Computed values

Q: What does PBEsol on HSE06 geometries give for interstitial H complexed with a N-on-O substitution in alpha-aluminium oxide (space group R-3c, #167) (charge state +1, total spin 1/2, approximate point group C1)?
A: The sum of Al atomic spin populations is 0.03 electrons, the sum of H atomic spin populations is 0.03 electrons, the sum of N atomic spin populations is 0.51 electrons and the sum of O atomic spin populations is 0.43 electrons.